H-elimination step cyclo[C(CHCH₂)CHCHCHCHCH]* → cyclo[C(CHCH)CHCHCHCHCH]* + H* on an Mo(110) slab / rev-vdW-DF2 (remark: not checked against measurements) / reaction energy with each species adsorbed separately -0.29 eV
Σ9 (11 11 -1)/(-1-11) [1-10] asymmetric tilt boundary in an fcc aluminum bicrystal / PBEsol + Landauer transport (remark: the same calculation in r2SCAN missed its lab check) / ASR (area-specific resistance) 0.374 fΩ m² / mean reflection coefficient for electrons arriving from the (11 11 -1) grain 35.0 % / mean reflection coefficient for electrons arriving from the (-1-11) grain 35.7 % / G/A (Landauer) 0.9452 ×10¹⁵ S/m²
monoclinic AlAu [P2₁/m, no. 11], hop of a host Al atom into an adjacent Al vacancy, 2.99 Å jump with fractional vector 0.16, -0.5, 0.36, from the 2e Al site whose nearest neighbor is Au at 2.61 Å to an equivalent one, cell with β = 92° / RPBE + a wind-force scattering model (remark: the same calculation in r2SCAN missed its lab check) / electron-wind coefficient K = Z*_wind ρ for current along the jump (negative for a push along the electron flow) -68 μΩ·cm
isolated neutral In–Os diatomic system, lowest electronic state found, relative to the separate atoms / scalar-relativistic CCSD(T) (remark: not checked against measurements; lacks spin-orbit coupling, which matters here; less sure, as one determinant describes the pair poorly) / interatomic potential energy U(r) at r = 1.5 Å 33.77 eV / interatomic potential energy U(r) at r = 2 Å 2.049 eV
amorphous InGaZnO4 of low density (4.75 g/cm³), O atom (bonded to 1 In, 1 Ga and 2 Zn; 3.48 Å from the defect) at an O vacancy (charge +2; the missing O was bonded to 2 Ga and 1 Zn; nearest metals Ga at 2.5 Å, Ga at 2.9 Å, Zn at 3.0 Å, Ga at 3.6 Å and In at 3.8 Å) / HSE06 on r2SCAN geometries (remark: such values missed their lab check; a learned potential made the glass) / C_Q(¹⁷O) 3.44 MHz
wurtzite GaN [P63mc], S on N's site next to interstitial H, charge 0, Cs symmetry, local vibrational mode: the highest of 3, mainly a stretch of Ga-H / PBEsol at r2SCAN's lattice / harmonic vibrational wavenumber 1802 cm^-1
reaction Rh(acac)3* → Rh(CH3C(O)CHC(CH2)O)(acac)2* + H* on Rh(111) precovered with 1.3 acac per nm², 1.57 nm² cell, acac: acetylacetonate / RPBE//rev-vdW-DF2 / change in apparent activation energy relative to the clean surface, both measured from the gas phase 1.17 eV
θ-aluminum oxide [C2/m, no. 12], O vacancy, charge -1, spin 1/2, on the O site with 3 Al at a mean 1.79 Å, about Cs symmetry, nucleus: O with 4 Al at 1.88 to 1.98 Å, 4.4 Å from the atom with the most spin, mean of 2 alike / DD-PBE0 on HSE06 geometries / isotropic part of the ¹⁷O hyperfine tensor -38.3 MHz / ¹⁷O axial hyperfine parameter b with A∥ = a + 2b -3.57 MHz / ¹⁷O quadrupolar coupling constant C_Q -0.46 MHz / N↑ − N↓ in the atom's Voronoi cell 0.032 electrons